First-principles data

Formula; Symmetry; System; Functional; Remark; Result
isolated neutral Xe–Cs atom pair; -; lowest state found, referenced to the free atoms; scalar-relativistic ωB97M-V; not checked against measurements; "interatomic potential at 2.4 Å 5.442 eV; interatomic potential at 2.6 Å 3.012 eV; interatomic potential at 2.8 Å 1.639 eV; interatomic potential at 3 Å 0.874 eV; interatomic potential at 3.25 Å 0.388 eV; interatomic potential at 3.5 Å 0.168 eV"
NaCl-type Al0.67Sc0.33N with Y substituting 12.5% of the cations; -; zero stress, one Al26Sc16Y6N48 special quasirandom structure (SQS); r2SCAN+rVV10; not checked against measurements; a-axis length 4.351 angstrom
gaseous Hf(GeH3)Cl3⁺; -; doublet, cation of: trichloro(germyl)hafnium; ωB97X-D3(BJ); -; "Hirshfeld charge of the hafnium atom 0.76 e; Hirshfeld charge on the germyl ligand 0.47 e; Hirshfeld charge on each Cl atom -0.08 e; Hirshfeld spin on Hf 0.39; Hirshfeld spin population on the germyl ligand 0.60; Hirshfeld spin population per Cl atom 0.01"
amorphous indium gallium zinc oxide with an atomic ratio of In:Ga:Zn = 2:3:1; -; "O atom (bonded to 2 In and 1 Ga; 3.71 Å from the defect) at an O vacancy (charge 0; the missing O was bonded to 2 In and 1 Ga; nearest metals In at 2.2 Å, In at 2.3 Å, Ga at 2.9 Å, In at 3.0 Å and Zn at 3.4 Å)"; LAK on r2SCAN geometries; "such values missed their lab check; a learned potential made the glass; it may ionize in a larger cell"; oxygen-17 quadrupolar coupling C_Q 3.64 MHz
a-InGaZnO4 (low density, 4.75 g/cc); -; "O atom (bonded to 2 Ga and 1 Zn; 3.98 Å from the defect) at an O vacancy holding one H (charge -1; as H on metal; the missing O was bonded to 2 In and 1 Ga; nearest metals Ga at 1.8 Å, In at 2.2 Å, Zn at 2.7 Å, Ga at 3.0 Å and In at 3.2 Å)"; r²SCAN; "such values missed their lab check; a learned potential made the glass; it may ionize in a larger cell; metals trap two of the electrons, and in HSE06 such forms are almost never as stable as charge +1"; "oxygen-17 quadrupolar coupling C_Q 4.73 MHz; asymmetry ηQ of the quadrupole coupling tensor 0.44"
gaseous IrO2Br2; -; name: dibromodioxoiridium; binary-encounter-Bethe (BEB) theory on Hartree-Fock orbitals with an ωB97M-V threshold; "not checked against measurements; its ionization threshold is unsure; Hartree-Fock's electronic state may differ from DFT's"; "total ionization cross section at an incident electron energy of 10 eV 0.00875 Å²; total ionization cross section at an incident electron energy of 12 eV 0.329 Å²; total ionization cross section at an incident electron energy of 15 eV 1.79 Å²; total ionization cross section at an incident electron energy of 20 eV 4.71 Å²; total ionization cross section at an incident electron energy of 30 eV 9.05 Å²; total ionization cross section at an incident electron energy of 50 eV 12.7 Å²"
decomposition of surface-bound SiClF3 to SiF3* and Cl* on Ru/Si-terminated CsCl-type RuSi (110); -; -; harmonic transition-state theory on r2SCAN+rVV10//rev-vdW-DF2; the same calculation in rev-vdW-DF2 missed its lab check on barriers; "decadic logarithm of the forward rate coefficient in s⁻¹ at 200 °C 5.0; decadic logarithm of the forward rate coefficient in s⁻¹ at 300 °C 6.2; decadic logarithm of the forward rate coefficient in s⁻¹ at 400 °C 7.1; common logarithm of the rate constant of the back reaction in s⁻¹ per site, at 300 °C and unit coverages 0.2; log10 of the fraction of gas-phase collisions with the surface that lead to reaction at 300 °C -6.9"
amorphous HfO2 with 6.7 OH per nm²; -; "trichloro(cyclopentadienyl)hafnium adsorbed on a full inhibitor layer of bis(dimethylamino)dimethylsilane (bound by SiMe2(NMe2)2 + H* → SiC4H12N* + C2H7N; 1.7 per nm²), less one molecule per cell,, 1.19 nm² cell"; optB88-vdW//r2SCAN+rVV10; "not checked against measurements; includes a rearrangement of the surface; one patch of a glass that a learned potential made"; molecular adsorption energy (negative if bound) -1.31 eV
SnF2⁺ + Cl + 2e⁻ channel in electron ionization of gaseous SnF2Cl; -; -; CCSD(T)//ωB97X-D3(BJ); not checked against measurements; thermodynamic energy threshold E_thr at 0 K 12.65 eV
gaseous Zr(MeCp)2; -; name: bis(methylcyclopentadienyl)zirconium; ωB97M-V//ωB97X-D3(BJ); not checked against measurements; "vertical ionisation energy (VIE) 5.09 eV; adiabatic ionization energy 5.01 eV; electron affinity (vertical) 0.16 eV; electron affinity (adiabatic) 0.25 eV; anion vertical electron detachment energy (VEDE) 0.20 eV"
monoclinic (P21/c) HfO2 with Ce on 12.5% of the cation sites, with the dopants clustered on neighbouring sites; -; stress-free, Hf28Ce4O64 cell; LDA; not checked against measurements; computed energy band gap (counting any defect levels) 2.17 eV
nickel silicide NiSi; Pnma; sodium substituting for nickel (Na_Ni); PBEsol on r2SCAN geometries; not checked against measurements; defect formation energy of dissolved Na, chemical potentials fixed by bulk Na and bulk Ni 4.42 eV
6-atom Mo cluster on the W(110) surface; -; lowest-energy geometry found, no chemical reaction with the support; r2SCAN+rVV10; "this method missed its lab check; the program warned about an electronic state"; "cluster binding energy per atom vs. separated adatoms on the surface (positive = bound) 0.33 eV; ΔE for detaching one adatom to infinite separation on the surface 0.61 eV; ΔE per atom relative to bulk metal 0.42 eV; cluster binding energy per atom with respect to atoms in vacuum (> 0 if bound) 5.57 eV; binding energy relative to separate adsorbed clusters of 4 and 2 atoms (positive if bound) 0.71 eV; binding energy relative to separate adsorbed clusters of 3 and 3 atoms (positive if bound) 1.07 eV"
dangling bond of Si3≡C• type near the SiO2/4H-SiC(11-20) interface; -; 0.8 Å into the 4H-SiC from interface 1, total charge 0, reaction: C• + H2 → C-H + H; RPBE + transition-state theory with a kT/h prefactor; "one path at one site in one model; the same calculation in HSE06 missed its lab check"; "log10(k_forward [s⁻¹]), ZPE included, at 125 °C 10.5; log10(k_forward [s⁻¹]), ZPE included, at 400 °C 11.7; common logarithm of the zero-point-corrected back-reaction rate in s⁻¹ at 125 °C 9.3; common logarithm of the zero-point-corrected back-reaction rate in s⁻¹ at 400 °C 11.0"
SiH3(NiPr2) adsorbed on low-cristobalite SiO2(101) with a surface Si–CH3 density of 4.9 nm⁻²; -; molecular adsorbate, areal density 0.61 nm⁻²; r2SCAN+rVV10; not checked against measurements; ΔE_ads (negative means binding) -0.42 eV
Mo; Im-3m; interstitial H at the 1/2⟨111⟩ edge dislocation, dislocation with b = 1/2⟨111⟩ lying along ⟨112⟩ in the (110) slip plane, defect–image distance 7.7 Å along the line; PBEsol; -; "dNN(H) in the bulk 1.83 angstrom; Löwdin charge of H in the bulk -0.13 e"
SiHCl adsorbed on Si-terminated CoSi2(111); -; -; rev-vdW-DF2; some starts fell apart, so it may be short-lived; "q_Bader(ads) 0.09 e; change in work function due to adsorption of one adsorbate per 1.12 nm² 0.01 eV; highest adsorbate normal-mode frequency (harmonic approximation) 2134 cm^-1"
c-In2O3; -; niobium substituting for indium (Nb_In), 24d site, coordinated by 6 O at 2.19 Å on average, elemental reservoirs; HSE06; "a hybrid suits this metal reservoir poorly; not checked against measurements"; "formation energy (EF = Eg/2) -5.79 eV; preferred defect charge q with the electron chemical potential at mid-gap 2 e; formation energy at the VBM for charge state +2 -8.39 eV"
atomic H adsorbed on bare zinc-blende ZnS(110); -; coverage 0.82 per nm²; ωB97M-V//r2SCAN+rVV10; "the same calculation in r2SCAN+rVV10 missed its lab check; a bond of the surface opens"; "ΔE_ads (negative means binding) -0.58 eV; adsorption energy referenced to half a gas-phase H2 molecule 1.78 eV"
hafnium zirconium oxide HfZrO4; Pc; titanium substituting for hafnium (Ti_Hf), polar orthorhombic phase, Hf and Zr in alternate (001) planes, charge -1, spin 1/2, about C1 symmetry, nucleus: Zr with 7 O at 2.05 to 2.25 Å, 3.42 Å from the atom with the most spin; PBEsol on HSE06 geometries; "hardly checked against measurements for such a metal; the isotropic part is numerically unsure by about 3 MHz; the isotropic part lacks core polarization"; isotropic component of the ⁹¹Zr hyperfine tensor -5.57 MHz
amorphous In-Ga-Zn oxide (In:Ga:Zn = 1:1:4); -; "O atom (bonded to 4 Zn; 3.14 Å from the defect) at an O vacancy holding one H (charge -1; as H on metal; the missing O was bonded to 4 Zn; nearest metals Zn at 1.5 Å, Zn at 1.7 Å, In at 2.1 Å, Zn at 2.7 Å and Zn at 3.3 Å)"; r²SCAN; "such values missed their lab check; a learned potential made the glass; it may ionize in a larger cell; metals trap two of the electrons, and in HSE06 such forms are almost never as stable as charge +1"; "oxygen-17 quadrupolar coupling C_Q -2.33 MHz; asymmetry ηQ of the quadrupole coupling tensor 0.65"
a-Al2O3 slab with 7.2 surface OH per nm²; -; reaction Hf(MeCp)2Me(OMe) → Hf(MeCp)2(OMe)* + Me* (Hf(MeCp)2Me(OMe) = methoxo(methyl)bis(methylcyclopentadienyl)hafnium), 2.22 nm² supercell, gas pressure 10 Pa; transition-state theory on r2SCAN+rVV10; "this method missed its lab check on sticking probabilities; includes a rearrangement of the surface; one patch of a glass that a learned potential made; other bonds change too; the product can fall back, so it assumes a further step that takes 1 s; the slab has a lower form; with estimated vibrations"; "log₁₀ of the net reaction rate per surface site (s⁻¹) at 150 °C, side reactions ignored -9.9; log₁₀ of the net reaction rate per surface site (s⁻¹) at 250 °C, side reactions ignored -11.6; log₁₀ of the net reaction rate per surface site (s⁻¹) at 350 °C, side reactions ignored -12.7; log₁₀ of the net reaction rate per surface site (s⁻¹) at 450 °C, side reactions ignored -13.5"
TiSi; Pnma; Ti on Si's site paired with one Si vacancy; RPBE + transition-state theory with r2SCAN vibrations; "the same calculation in r2SCAN missed its lab check on diffusion in compounds; uses lower magnetic states in which it wasn't relaxed"; log10 Dd ∥ b (defect diffusivity in cm²/s, T = 300 °C) -14.2
NH2 adsorbed on TiN(111) whose next N layer is made up entirely of O, with one H per three O, attached to O; -; molecular adsorbate, areal density 1.08 nm⁻²; rev-vdW-DF2; "not checked against measurements; an idealized termination; at best metastable, as a reacted form is lower in r2SCAN+rVV10; a bond of the surface opens"; ΔE_ads (negative means binding) -2.08 eV
diffusion of the Al self-interstitial along the Σ5 (210)[001] symmetric tilt grain boundary in CsCl-type NiAl; -; -; RPBE; not checked against measurements; barrier height for diffusive migration along [001] 0.83 eV
single Zn atom adsorbed on graphene; -; -; PBEsol; the same calculation in r2SCAN+rVV10 missed its lab check on metal adatoms; atomic adsorption energy with respect to the isolated atom (negative means binding) -0.049 eV
clean 2×1-reconstructed Si(001) surface; -; band of the rock of PH2 bonded to Ge (one mode per cell) at the reacting site after the step PH3(g) → PH2* + H* (at the two atoms of one dimer (bare Ge and bare Ge)), computational cell 2.4 nm² in area; rev-vdW-DF2; "not checked against measurements; the product may have lower forms"; absolute IR intensity A per cell (E-field perpendicular to the surface) 2.0 km/mol
pristine β-Si3N4(0001); -; "C atom (in C2H5; bonded to 3 H and C) of reacted ZnEt2 (split into C2H5Zn (on N and Si) and C2H5 (on Si)), surface concentration Γ = 0.67 nm⁻²"; r2SCAN ΔSCF on r2SCAN+rVV10 geometries; "its lab check passed, but had no case like this; the surface is metastable, as it has a lower form; other products may be lower"; C 1s XPS binding energy referred to the vacuum level of the surface before adsorption and calibrated to a single measured peak 289.78 eV
Ti at the Σ11 (332)[1-10] symmetric tilt grain boundary in fcc Cu; -; one solute atom per 1.20 nm²; PBEsol; only its sign in r2SCAN was checked against measurements; Rice-Wang embrittlement energy per solute atom, signed negative for embrittlers and positive for cohesion enhancers, solute at its lowest-energy site on either fracture surface 0.14 eV
a free-standing (111) film of 5 cation layers cut from monoclinic (P21/c) ZrO2; -; in-plane lattice relaxed, with areas as cut, bare; r2SCAN+rVV10; not checked against measurements; "lower principal in-plane strain from the bulk's lattice (positive if tensile) -2.54 %; higher principal in-plane strain from the bulk's lattice (positive if tensile) 0.32 %; energy gained by relaxing the in-plane lattice 18.8 meV per cation"
isolated neutral Zr–Nb atom pair; -; CM-frame energies, classical scattering off the repulsive wall of the lowest electronic state found; scalar-relativistic LDA; not checked against measurements; "σMT(E = 100 eV) 4.52 Å²; σMT(E = 300 eV) 3.01 Å²; σMT(E = 1000 eV) 1.69 Å²; σMT(E = 3000 eV) 0.877 Å²"
H atom loss from gaseous PH2 to form PH; -; -; PBE0-D3(BJ)//ωB97X-D3(BJ); not checked against measurements; BDE at 0 K 3.20 eV